Relaxed structures from a DFT study of interstitial O near the interface of ZrO2/SiO2 on Si(001)

They can include metastable forms and reference structures, such as a clean host or a free molecule. Learned potentials proposed many of the starting structures, and made any amorphous part.

A periodic cell (H4O131Si122Zr33), relaxed in HSE06:
290
Lattice="10.8885 0 0 0 10.8885 0 1.0815 -0.3679 38.1182" pbc="T T T"
O 2.851 2.676 0.184
O 8.312 8.082 0.247
Si 4.022 3.804 0.316
Si 9.454 9.233 0.316
Si 1.587 1.678 0.424
Si 4.047 9.295 0.424
Si 7.192 6.939 0.517
Si 1.944 6.965 0.459
Si 7.503 1.765 0.595
Si 9.169 3.536 0.653
Si 2.806 -0.01 1.626
Si 0.213 8.104 1.61
Si 5.66 2.733 1.683
Si 8.46 10.869 1.747
Si 8.287 5.346 1.827
Si 3.017 5.397 1.772
Si 5.605 8.144 1.759
Si 0.095 2.707 1.872
Si 4.252 1.322 2.993
Si 9.755 6.747 3.044
Si 1.516 9.492 3.039
Si 1.541 4.098 3.107
Si 7.005 9.527 3.067
Si 9.769 1.252 3.221
Si 6.908 4.062 3.187
Si 4.33 6.756 3.162
Si 5.611 -0.016 4.409
Si 2.914 2.683 4.404
Si 2.901 8.147 4.417
Si 8.376 8.127 4.401
Si 8.336 2.668 4.464
Si 0.197 5.441 4.471
Si 0.238 10.797 4.527
Si 5.63 5.423 4.568
Si 1.59 1.33 5.822
Si 6.965 1.323 5.804
Si 4.233 4.035 5.829
Si 9.716 4.05 5.807
Si 1.552 6.803 5.809
Si 7.039 6.796 5.839
Si 4.271 9.503 5.794
Si 9.714 9.457 5.824
Si 8.346 -0.038 7.141
Si 2.938 -0.021 7.191
Si 5.623 2.69 7.165
Si 11.089 2.691 7.163
Si 2.895 5.432 7.161
Si 8.379 5.413 7.194
Si 11.078 8.12 7.189
Si 5.646 8.154 7.169
Si 9.701 1.326 8.504
Si 6.984 4.046 8.526
Si 1.547 4.081 8.522
Si 4.278 6.773 8.52
Si 1.555 9.491 8.527
Si 7.013 9.513 8.534
Si 4.3 1.344 8.554
Si 9.731 6.772 8.568
Si 11.044 -0.054 9.855
Si 5.682 -0.007 9.9
Si 8.335 2.675 9.881
Si 2.942 2.753 9.866
Si 5.635 5.413 9.887
Si 11.087 5.411 9.916
Si 2.938 8.148 9.886
Si 8.355 8.146 9.907
Si 1.547 1.349 11.101
Si 9.671 4.055 11.227
Si 1.574 6.792 11.249
Si 6.974 6.785 11.25
Si 4.341 9.505 11.229
Si 7.015 1.33 11.318
Si 4.305 4.077 11.302
Si 9.695 9.508 11.295
Si 2.957 0.06 12.43
Si 11.049 2.627 12.463
Si 8.327 5.436 12.604
Si 2.959 5.492 12.636
Si 11.1 8.149 12.606
Si 8.321 -0.066 12.725
Si 5.667 2.704 12.687
Si 5.671 8.152 12.662
Si 1.521 4.017 13.734
Si 1.659 9.584 13.776
Si 4.267 1.29 13.959
Si 9.771 1.3 13.962
Si 9.72 6.794 13.958
Si 7.001 4.099 14.059
Si 4.248 6.894 14.086
Si 6.996 9.452 14.181
Si 2.616 2.502 15.099
Si 10.925 5.159 15.09
Si 0.553 0.167 15.191
Si 8.713 2.947 15.223
Si 3.274 8.757 15.248
Si 5.089 10.376 15.257
Si 5.85 5.747 15.354
Si 8.24 7.828 15.499
O 1.558 1.376 15.624
O 9.83 4.065 15.688
O 7.061 6.746 15.793
H 0.819 5.781 16.179
O 3.034 3.316 16.441
O 8.17 2.191 16.564
O 11.206 10.243 16.597
H 5.367 -0.085 16.657
O 2.498 8.657 16.721
O 5.127 5.395 16.77
O 8.909 8.088 16.986
Si 1.294 9.367 17.57
Si 2.584 3.386 17.992
O 6.483 3.553 17.959
O 10.042 5.932 18.042
Si 7.872 2.729 18.06
O 1.072 4.003 18.125
Si 5.318 4.647 18.18
Si 9.793 7.521 18.237
O 11.231 8.255 18.255
O 9.232 3.496 18.53
O 2.647 1.907 18.611
O 3.829 4.2 18.667
Si 10.506 4.515 18.692
O 1.97 10.268 18.731
O 7.488 1.524 19.039
O 5.932 5.573 19.359
Si 2.057 0.764 19.57
O 9.032 7.776 19.674
O 11.445 1.255 19.958
O 6.651 10.124 20.055
Si 7.536 0.582 20.335
O 10.716 4.751 20.267
O 9.121 0.27 20.548
O 2.935 0.606 20.913
Si 6.379 5.218 20.878
Si 10.394 1.043 21.142
O 7.827 4.576 21.155
Si 9.21 8.021 21.274
Zr 5.984 8.836 21.375
O 5.291 4.185 21.525
O 6.362 6.688 21.577
O 7.067 1.252 21.719
O 10.384 8.974 21.657
O 3.266 5.79 21.77
Zr 9.725 4.492 21.89
O 10.041 2.433 21.961
O 4.142 8.264 21.971
O 9.331 6.617 22.129
O 7.863 8.599 22.08
O 2.862 3.183 22.244
Si 3.905 4.397 22.29
O 1.555 7.708 22.26
O 11.058 0.307 22.427
Si 3.025 7.213 22.479
O 5.395 10.307 22.668
Zr 3.144 1.062 22.831
O 11.288 4.826 23.235
Zr 0.697 9.253 23.211
Zr 7.588 6.669 23.406
O 2.592 9.989 23.37
Zr 6.589 0.893 23.618
O 4.887 1.966 23.672
O 1.614 1.848 23.823
O 3.867 4.62 23.943
O 6.476 5.057 23.944
O 8.862 4.911 24.023
Zr 10.443 1.578 24.057
O 8.422 2.035 24.098
O 3.355 7.237 24.144
O 5.891 7.651 24.139
Zr 4.444 9.238 24.234
Zr 1.858 3.861 24.258
O 10.648 -0.232 24.848
Zr 10.431 6.06 24.832
O 11.467 7.868 24.778
O 8.73 7.479 24.873
O 6.238 10.197 24.996
Zr 7.518 3.658 25.142
Zr 5.042 5.969 25.105
O 3.719 0.347 25.187
O 11.016 3.106 25.36
O 6.585 1.726 25.623
O 1.388 5.517 25.555
Zr 4.545 2.23 25.818
O 2.724 3.057 26.002
O 5.598 4.051 26.062
Zr 2.146 7.349 26.137
O 3.717 8.795 26.137
O 6.71 6.314 26.454
O 3.763 6.067 26.642
O 8.615 9.806 26.632
O 9.8 6.049 26.711
Zr 6.818 -0.199 26.874
Zr 8.318 7.622 26.887
Zr 10.534 10.464 26.914
O 1.487 0.822 27.001
O 8.004 3.793 27.038
O 1.293 9.167 27.004
Zr 3.04 10.5 27.028
O 9.949 1.505 27.163
Zr 0.961 2.767 27.272
O 4.724 0.932 27.459
O 6.516 8.868 27.701
Zr 6.52 4.957 28.024
O 9.991 7.984 28.146
O 1.899 6.907 28.187
O 7.28 1.189 28.298
O 10.407 3.975 28.328
Zr 8.909 2.537 28.533
O 2.272 3.814 28.463
O 4.933 3.722 28.615
Zr 3.376 5.52 28.641
O 8.05 6.22 28.676
Zr 9.984 5.922 28.89
O 5.225 6.44 28.988
O 2.819 9.702 29.007
O 10.644 10.383 29.01
Zr 0.848 8.563 29.128
Zr 5.628 1.929 29.351
O 0.906 1.934 29.508
Zr 5.812 8.366 29.55
O 7.324 3.502 29.561
O 5.441 10.534 29.791
O 3.748 1.559 30.028
O 11.074 7.007 30.271
O 9.262 1.898 30.426
Zr 2.354 3.01 30.367
O 2.871 5.189 30.532
O 7.419 8.25 30.552
Zr 3.638 10.416 30.648
Zr 10.901 0.534 30.741
O 9.591 4.677 30.947
O 0.933 9.417 31.039
O 4.489 8.537 31.091
O 5.884 2.518 31.421
Zr 7.957 3.281 31.567
O 1.936 0.978 31.751
O 1.109 3.748 31.866
Si 7.742 8.45 32.12
O 3.574 3.467 32.197
Si 10.628 4.552 32.169
O 7.106 4.962 32.262
Zr 11.193 7.951 32.34
O 9.898 0.12 32.44
O 9.204 7.902 32.386
O 7.481 9.995 32.495
Zr 2.59 5.262 32.633
O 2.444 7.299 32.579
Si 4.858 2.647 32.684
O 3.19 9.931 32.729
O 7.862 1.753 32.813
O 11.28 5.885 32.792
O 6.556 7.625 32.949
Si 8.436 0.282 33.101
Si 2.74 0.543 33.118
O 4.248 1.187 33.057
O 4.773 5.987 33.113
Zr 4.147 8.074 33.164
O 9.835 3.64 33.29
Si 6.412 5.975 33.277
O 5.441 3.333 34.047
O 11.16 8.798 34.138
O 1.928 0.802 34.458
O 2.453 5.145 34.627
O 8.296 0.094 34.722
O 7.235 5.86 34.686
Si 10.026 3.45 34.94
O 3.634 8.725 35.023
O 3.72 7.295 35.194
O 11.536 2.881 35.307
O 3.506 2.507 35.536
O 8.825 2.522 35.452
O 9.674 4.917 35.515
O 9.308 7.456 35.463
Si 1.975 1.927 35.63
Si 5.125 2.784 35.565
Si 10.773 8.182 35.563
Si 7.844 1.258 35.745
O 6.235 1.583 35.697
Si 8.514 6.06 35.675
Si 2.417 6.307 35.715
O 1.029 7.072 35.863
O 5.424 3.769 36.836
O 10.816 9.203 36.847
O 1.882 1.215 37.084
O 8.172 0.788 37.245
O 2.728 5.759 37.199
O 7.87 5.989 37.163
H 5.766 9.483 37.323
H 10.723 3.584 37.437
O 4.044 7.779 38.097

A periodic cell (H4O131Si122Zr33, charge -1, net moment 1 μB), relaxed in HSE06:
290
Lattice="10.8885 0 0 0 10.8885 0 1.0815 -0.3679 38.1182" pbc="T T T"
O 2.908 2.695 0.215
Si 4.076 3.831 0.298
O 8.406 8.142 0.308
Si 9.555 9.29 0.35
Si 2.075 7.031 0.352
Si 1.656 1.684 0.451
Si 4.177 9.376 0.461
Si 7.57 1.792 0.599
Si 7.314 6.966 0.551
Si 9.252 3.553 0.669
Si 0.329 8.125 1.579
Si 2.898 0.03 1.667
Si 5.73 2.775 1.678
Si 3.077 5.446 1.726
Si 8.536 0.022 1.771
Si 5.704 8.17 1.773
Si 0.169 2.725 1.897
Si 8.393 5.369 1.86
Si 4.338 1.37 3.014
Si 9.866 6.785 3.044
Si 1.598 9.509 3.044
Si 1.621 4.142 3.095
Si 4.395 6.781 3.147
Si 7.091 9.557 3.086
Si 9.838 1.284 3.248
Si 6.983 4.09 3.193
Si 5.687 0.013 4.421
Si 2.987 2.728 4.408
Si 2.977 8.168 4.423
Si 8.466 8.152 4.404
Si 8.402 2.697 4.483
Si 0.281 5.469 4.48
Si 0.312 10.814 4.533
Si 5.695 5.452 4.564
Si 7.035 1.349 5.822
Si 1.659 1.36 5.82
Si 4.304 4.069 5.839
Si 9.787 4.082 5.814
Si 1.628 6.829 5.822
Si 7.109 6.824 5.834
Si 4.34 9.53 5.801
Si 9.788 9.482 5.838
Si 3 0.005 7.194
Si 8.413 -0.017 7.154
Si 0.264 2.713 7.167
Si 5.685 2.716 7.175
Si 8.441 5.439 7.199
Si 2.963 5.457 7.176
Si 0.258 8.141 7.201
Si 5.715 8.178 7.173
Si 9.764 1.35 8.515
Si 1.607 4.102 8.53
Si 7.045 4.071 8.534
Si 4.343 6.799 8.53
Si 1.617 9.518 8.535
Si 7.074 9.535 8.544
Si 4.358 1.369 8.562
Si 9.789 6.796 8.576
Si 5.736 0.014 9.905
Si 11.101 -0.034 9.867
Si 8.391 2.696 9.889
Si 2.995 2.772 9.878
Si 5.692 5.433 9.899
Si 11.14 5.428 9.923
Si 2.995 8.171 9.893
Si 8.411 8.164 9.918
Si 1.598 1.37 11.117
Si 9.722 4.074 11.237
Si 4.392 9.53 11.236
Si 7.065 1.351 11.325
Si 4.356 4.098 11.313
Si 1.625 6.811 11.253
Si 7.027 6.804 11.262
Si 9.747 9.527 11.306
Si 3.003 0.077 12.445
Si 11.093 2.644 12.478
Si 8.372 5.448 12.617
Si 3.002 5.51 12.645
Si 11.147 8.159 12.616
Si 8.366 -0.05 12.732
Si 5.713 2.721 12.698
Si 5.714 8.173 12.666
Si 1.563 4.037 13.749
Si 1.701 9.597 13.786
Si 4.311 1.31 13.974
Si 9.808 1.317 13.974
Si 9.762 6.806 13.969
Si 7.041 4.114 14.076
Si 4.285 6.923 14.089
Si 7.035 9.469 14.186
Si 2.651 2.515 15.113
Si 10.96 5.169 15.108
Si 0.585 0.174 15.198
Si 8.745 2.953 15.248
Si 3.31 8.78 15.269
Si 5.132 10.395 15.27
Si 5.876 5.767 15.356
Si 8.272 7.842 15.501
O 1.594 1.381 15.619
O 9.867 4.071 15.699
O 7.092 6.76 15.797
H 0.855 5.792 16.195
O 3.045 3.316 16.464
O 8.197 2.189 16.583
O 11.236 10.255 16.603
H 5.419 -0.067 16.669
O 2.532 8.686 16.739
O 5.118 5.427 16.753
O 8.943 8.114 16.977
Si 1.319 9.387 17.593
O 6.482 3.581 17.895
Si 2.582 3.397 18.015
O 10.053 5.948 18.031
Si 7.86 2.749 18.071
O 1.068 4.014 18.127
Si 5.317 4.669 18.163
Si 9.81 7.537 18.239
O 11.255 8.265 18.255
O 9.221 3.521 18.533
O 2.64 1.928 18.652
O 3.832 4.224 18.662
Si 10.503 4.532 18.701
O 1.98 10.293 18.753
O 7.428 1.58 19.07
O 5.944 5.589 19.329
Si 2.051 0.783 19.617
O 9.027 7.797 19.654
O 11.425 1.257 19.974
O 6.595 10.158 20.063
O 10.71 4.773 20.268
Si 7.489 0.609 20.355
O 9.082 0.3 20.509
Si 6.354 5.256 20.866
O 2.916 0.628 20.96
Si 10.347 1.058 21.14
O 7.796 4.603 21.145
Si 9.185 8.049 21.259
Zr 5.93 8.886 21.411
O 5.244 4.233 21.49
O 6.336 6.733 21.538
O 10.36 9.003 21.627
O 3.202 5.819 21.715
O 7.039 1.246 21.755
O 4.08 8.284 21.831
O 9.989 2.453 21.947
Zr 9.698 4.51 21.891
O 9.306 6.641 22.106
O 7.842 8.628 22.063
O 2.839 3.204 22.247
O 1.512 7.751 22.223
Si 3.857 4.442 22.26
O 10.972 0.316 22.435
Si 2.985 7.255 22.417
O 5.279 10.369 22.689
Zr 3.163 1.098 22.89
O 11.254 4.826 23.23
Zr 11.545 9.274 23.203
Zr 7.561 6.711 23.375
O 2.551 10.013 23.408
Zr 6.503 0.924 23.665
O 4.861 2.028 23.708
O 1.562 1.852 23.801
O 3.809 4.706 23.898
O 6.439 5.115 23.875
O 8.822 4.911 23.989
Zr 10.392 1.586 24.058
O 8.359 2.049 24.105
O 3.32 7.298 24.086
O 5.848 7.708 24.071
Zr 1.85 3.855 24.248
Zr 4.386 9.292 24.277
O 11.417 7.854 24.744
O 10.596 -0.222 24.848
Zr 10.38 6.039 24.834
O 8.692 7.466 24.867
Zr 5 6.015 25.046
O 6.218 10.184 24.99
Zr 7.466 3.677 25.089
O 3.719 0.37 25.25
O 10.975 3.113 25.35
O 1.344 5.513 25.55
O 6.524 1.717 25.684
O 5.57 4.101 25.942
O 2.699 3.042 25.961
Zr 4.557 2.275 26.114
Zr 2.087 7.349 26.091
O 3.667 8.77 26.148
O 6.656 6.288 26.411
O 3.704 6.056 26.585
O 8.568 9.75 26.64
O 9.74 6.012 26.706
Zr 8.254 7.584 26.887
Zr 10.464 10.458 26.915
Zr 6.746 10.623 26.895
O 1.448 0.809 27.003
O 7.962 3.757 26.992
O 1.212 9.139 26.992
Zr 2.976 10.455 27.06
O 9.91 1.502 27.156
Zr 0.899 2.741 27.247
O 4.751 0.689 27.53
O 6.449 8.784 27.709
Zr 6.434 4.845 27.927
O 4.984 3.268 28.181
O 1.826 6.893 28.151
O 9.897 7.925 28.17
O 7.302 1.076 28.317
O 10.365 3.949 28.349
O 2.289 3.704 28.403
Zr 8.851 2.501 28.555
Zr 3.214 5.504 28.575
O 7.932 6.166 28.646
Zr 9.876 5.885 28.909
O 5.134 6.231 28.949
O 2.73 9.664 29.021
O 10.559 10.35 29
Zr 11.638 8.529 29.135
Zr 5.613 1.72 29.382
O 0.844 1.874 29.513
O 7.217 3.455 29.533
Zr 5.788 8.191 29.553
O 5.435 10.45 29.859
O 3.694 1.465 30.015
O 11.015 6.943 30.246
O 9.19 1.874 30.426
Zr 2.299 2.929 30.359
O 2.769 5.043 30.434
O 7.413 8.245 30.533
Zr 3.613 10.295 30.677
Zr 10.851 0.494 30.753
O 9.426 4.651 30.968
O 4.415 8.404 30.98
O 11.716 9.387 31.028
O 5.759 2.53 31.397
Zr 7.802 3.289 31.566
O 1.917 0.829 31.791
O 0.952 3.702 31.762
Si 7.735 8.456 32.104
O 3.392 3.349 32.239
Si 10.501 4.51 32.16
O 7.008 4.915 32.378
O 4.383 5.945 32.363
O 2.284 7.279 32.448
O 9.196 7.943 32.402
Zr 11.187 7.938 32.385
O 9.859 0.149 32.465
O 7.451 9.995 32.502
Zr 2.409 5.231 32.557
Si 4.742 2.609 32.678
O 7.777 1.753 32.804
O 11.134 5.851 32.769
O 3.254 9.79 32.791
O 6.602 7.573 32.911
O 4.24 1.105 33.045
Si 8.388 0.298 33.103
Si 2.76 0.402 33.145
Zr 4.124 7.774 33.158
O 9.815 3.618 33.357
Si 6.612 5.997 33.494
O 5.382 3.279 34.017
O 11.258 8.79 34.191
O 5.186 6.122 34.252
O 1.999 0.677 34.517
O 2.417 5.298 34.542
O 7.726 5.818 34.636
O 8.3 0.14 34.732
Si 10.107 3.435 34.979
O 3.327 7.752 34.993
O 11.589 2.777 35.307
O 8.861 2.571 35.523
Si 2.022 1.843 35.647
O 3.526 2.47 35.572
Si 5.134 2.791 35.553
O 9.961 4.901 35.643
Si 2.494 6.507 35.608
O 9.436 7.524 35.596
Si 10.901 8.23 35.644
O 6.27 1.618 35.728
Si 7.876 1.3 35.766
Si 8.815 6.055 35.768
O 1.031 7.055 36.052
O 5.447 3.785 36.821
O 10.924 9.303 36.899
O 1.944 1.168 37.128
O 2.982 5.899 37.052
O 8.059 5.957 37.21
O 8.215 0.803 37.265
H 5.909 9.597 37.381
H 10.846 3.598 37.47
O 4.172 7.885 38.109

A periodic cell (H4O131Si122Zr33, charge -2), relaxed in HSE06:
290
Lattice="10.8885 0 0 0 10.8885 0 1.0815 -0.3679 38.1182" pbc="T T T"
O 3.125 8.25 -0.001
O 8.461 8.186 0.349
Si 1.764 1.719 0.416
O 3.035 2.708 0.373
Si 4.147 3.896 0.411
Si 2.122 7.014 0.355
Si 9.609 9.337 0.393
Si 7.4 6.972 0.542
Si 4.221 9.367 0.462
Si 7.591 1.828 0.606
Si 9.303 3.56 0.678
Si 0.381 8.132 1.587
Si 2.954 0.037 1.664
Si 5.792 2.805 1.748
Si 8.557 0.054 1.786
Si 3.097 5.469 1.807
Si 5.754 8.155 1.762
Si 0.225 2.711 1.873
Si 8.452 5.377 1.878
Si 4.385 1.373 3.031
Si 1.651 9.521 3.048
Si 1.637 4.14 3.119
Si 9.914 6.799 3.06
Si 7.121 9.561 3.086
Si 7.048 4.112 3.237
Si 4.436 6.81 3.178
Si 9.882 1.303 3.252
Si 5.721 0.012 4.437
Si 3.02 2.729 4.418
Si 3.022 8.194 4.449
Si 8.5 8.163 4.41
Si 8.46 2.713 4.511
Si 0.307 5.47 4.504
Si 0.35 10.821 4.533
Si 5.735 5.469 4.586
Si 1.691 1.366 5.831
Si 7.076 1.353 5.828
Si 4.338 4.074 5.846
Si 1.668 6.834 5.829
Si 4.377 9.545 5.831
Si 9.825 9.491 5.842
Si 9.823 4.094 5.851
Si 7.146 6.839 5.853
Si 3.028 0.016 7.213
Si 8.449 -0.013 7.163
Si 0.301 2.717 7.187
Si 5.719 2.719 7.181
Si 8.467 5.448 7.221
Si 2.998 5.461 7.186
Si 0.29 8.145 7.206
Si 5.748 8.185 7.194
Si 9.794 1.354 8.528
Si 1.642 4.108 8.544
Si 7.07 4.075 8.547
Si 4.373 6.803 8.544
Si 1.644 9.522 8.546
Si 4.388 1.379 8.574
Si 9.821 6.804 8.588
Si 7.108 9.543 8.558
Si 5.762 0.02 9.915
Si 11.127 -0.033 9.881
Si 8.415 2.697 9.899
Si 3.025 2.778 9.893
Si 5.715 5.433 9.914
Si 11.167 5.431 9.932
Si 3.019 8.172 9.903
Si 8.439 8.168 9.931
Si 1.624 1.373 11.127
Si 9.745 4.076 11.244
Si 4.415 9.534 11.243
Si 7.087 1.354 11.336
Si 4.38 4.1 11.33
Si 1.648 6.812 11.263
Si 7.052 6.806 11.272
Si 9.772 9.529 11.319
Si 3.027 0.078 12.455
Si 11.112 2.644 12.485
Si 8.393 5.445 12.625
Si 11.167 8.155 12.627
Si 8.384 -0.049 12.741
Si 5.734 2.72 12.712
Si 3.02 5.51 12.657
Si 5.732 8.174 12.671
Si 1.577 4.037 13.76
Si 1.721 9.595 13.789
Si 4.329 1.31 13.988
Si 9.824 1.317 13.981
Si 9.778 6.802 13.979
Si 7.06 4.114 14.087
Si 4.302 6.925 14.094
Si 7.048 9.47 14.19
Si 2.66 2.51 15.12
Si 10.973 5.165 15.123
Si 0.597 0.167 15.198
Si 8.758 2.947 15.262
Si 3.326 8.779 15.278
Si 5.148 10.393 15.282
Si 5.887 5.764 15.361
Si 8.279 7.84 15.498
O 1.608 1.37 15.624
O 9.882 4.064 15.714
O 7.101 6.758 15.806
H 0.867 5.79 16.209
O 3.038 3.312 16.474
O 8.202 2.176 16.59
O 11.24 10.242 16.597
H 5.438 -0.074 16.681
O 2.54 8.68 16.743
O 5.116 5.419 16.75
O 8.952 8.123 16.968
Si 1.321 9.377 17.592
O 6.459 3.555 17.875
Si 2.564 3.394 18.022
O 10.035 5.945 18.025
Si 7.842 2.733 18.075
O 1.049 4.011 18.125
Si 5.307 4.653 18.158
Si 9.806 7.536 18.234
O 11.259 8.249 18.248
O 9.197 3.518 18.536
O 2.615 1.927 18.661
O 3.817 4.221 18.661
Si 10.482 4.529 18.702
O 1.97 10.29 18.75
O 7.401 1.567 19.073
O 5.946 5.564 19.319
Si 2.025 0.776 19.622
O 9.014 7.812 19.635
O 11.392 1.238 19.965
O 6.555 10.144 20.074
O 10.693 4.775 20.265
Si 7.449 0.593 20.365
O 9.045 0.3 20.52
Si 6.334 5.244 20.866
O 2.885 0.621 20.963
Si 10.318 1.056 21.141
O 7.772 4.581 21.148
Si 9.154 8.058 21.244
Zr 5.873 8.871 21.429
O 5.206 4.234 21.478
O 6.318 6.73 21.513
O 10.331 9.007 21.619
O 3.151 5.81 21.697
O 4.015 8.258 21.677
O 6.987 1.228 21.76
O 9.975 2.458 21.939
Zr 9.68 4.518 21.895
O 9.27 6.641 22.07
O 7.816 8.63 22.052
O 2.803 3.195 22.237
Si 3.814 4.44 22.243
O 1.466 7.74 22.222
O 10.944 0.311 22.432
Si 2.951 7.263 22.373
O 5.219 10.351 22.712
Zr 3.126 1.088 22.898
O 11.23 4.858 23.23
Zr 11.506 9.26 23.208
Zr 7.543 6.735 23.354
O 2.512 9.996 23.395
Zr 6.468 0.89 23.677
O 4.83 2.021 23.694
O 1.523 1.852 23.796
O 6.412 5.142 23.823
O 3.765 4.712 23.878
O 8.799 4.914 23.97
O 3.31 7.327 24.043
O 5.814 7.744 24.004
Zr 10.358 1.567 24.062
O 8.328 2.017 24.068
Zr 1.808 3.857 24.239
Zr 4.33 9.322 24.328
O 8.677 7.47 24.847
O 11.389 7.837 24.759
O 10.563 10.639 24.832
Zr 10.341 6.026 24.869
Zr 7.425 3.661 25.015
Zr 4.965 6.036 24.996
O 6.167 10.167 25.043
O 3.67 0.37 25.225
O 10.925 3.131 25.32
O 6.486 1.718 25.648
O 1.301 5.504 25.585
O 2.655 3.04 25.938
O 5.545 4.103 25.854
Zr 4.51 2.254 26.052
Zr 2.054 7.345 26.12
O 3.623 8.782 26.183
O 6.589 6.332 26.371
O 3.69 6.071 26.559
O 8.519 9.743 26.627
O 9.649 6.028 26.735
O 7.947 3.786 26.901
Zr 8.214 7.601 26.87
Zr 10.419 10.458 26.913
O 1.403 0.805 26.968
O 1.163 9.129 27.022
Zr 6.686 10.599 26.955
O 9.863 1.51 27.093
Zr 2.912 10.445 27.136
Zr 0.835 2.732 27.229
O 4.726 0.654 27.488
Zr 6.375 4.791 27.813
O 6.491 8.76 27.871
O 4.893 3.291 28.042
O 7.272 1.14 28.22
O 1.816 6.905 28.164
O 9.817 7.921 28.21
O 10.286 3.993 28.339
O 2.192 3.688 28.373
Zr 8.832 2.512 28.525
Zr 3.152 5.439 28.549
O 7.752 6.292 28.676
Zr 9.74 5.89 28.973
O 5.101 6.052 28.961
O 10.502 10.35 28.964
O 2.7 9.73 29.074
Zr 11.568 8.513 29.164
Zr 5.555 1.783 29.302
O 11.587 1.875 29.45
O 7.195 3.514 29.421
Zr 6.003 7.785 29.58
O 5.584 -0.174 29.947
O 3.584 1.489 29.86
O 10.926 6.892 30.235
Zr 2.165 2.902 30.335
O 9.104 1.886 30.394
O 2.77 5.007 30.398
Zr 3.82 10.365 30.64
Zr 10.715 0.471 30.763
O 7.35 7.929 30.922
O 4.581 8.402 30.854
O 9.319 4.669 31
O 11.471 9.351 31.035
O 5.648 2.672 31.186
Zr 7.697 3.243 31.516
O 11.756 3.786 31.666
O 1.656 0.9 31.81
O 3.261 3.266 32.211
Si 10.434 4.551 32.171
O 9.608 0.013 32.382
O 4.18 0.927 32.445
O 2.195 7.306 32.365
Si 4.653 2.51 32.479
O 6.995 4.791 32.496
Zr 2.416 5.247 32.548
Zr 11.083 7.96 32.474
Si 7.595 8.222 32.496
O 7.577 1.613 32.599
O 4.291 5.928 32.568
O 3.077 9.761 32.648
O 11.07 5.886 32.789
O 9.11 7.857 32.759
O 7.247 9.777 32.823
Si 2.689 0.411 32.99
Zr 4.064 7.787 32.955
Si 8.182 0.216 33.118
O 6.441 7.303 33.323
O 9.887 3.61 33.401
O 5.345 2.848 33.821
Si 6.665 5.667 33.801
O 11.33 8.938 34.21
O 2.416 0.887 34.475
O 2.34 5.348 34.539
O 8.075 5.788 34.578
O 8.196 0.337 34.742
O 5.65 5.01 34.855
O 3.707 7.555 34.905
Si 10.372 3.487 34.983
O 11.872 2.895 35.217
Si 5.354 3.44 35.428
Si 2.366 2.09 35.593
O 9.281 2.532 35.646
O 3.721 2.937 35.634
Si 2.665 6.512 35.592
O 6.624 2.35 35.743
O 10.248 4.946 35.68
O 9.678 7.536 35.673
Si 11.07 8.365 35.684
Si 8 1.555 35.79
Si 9.067 6.059 35.78
O 1.354 7.346 36.065
O 2.209 1.297 37.028
O 10.992 9.408 36.961
O 5.492 4.032 37.054
O 3.046 5.873 37.059
O 8.244 5.958 37.188
O 8.186 0.897 37.272
H 5.952 9.587 37.382
H 10.924 3.627 37.5
